DFT results

r2SCAN+rVV10 predicts that C12H8CaN2O6 (P21/c, No. 14) has a V_zz at the Ca nucleus of -1.31 ×10²¹ V/m², an EFG asymmetry (Ca) of 0.93, an unsigned quadrupole coupling constant (QCC) of Ca of 1.29 MHz, a highest nuclear quadrupole resonance frequency of calcium of 0.251 MHz, a V_zz at the N nucleus of 3.98 ×10²¹ V/m² and an EFG asymmetry (N) of 0.03.